Simulation summary

According to HSE06 hybrid DFT, tantalum dioxide (TaO2) [I41/a] (remark: without LO-TO splitting) has a highest-frequency Γ mode without LO–TO splitting of 838 1/cm.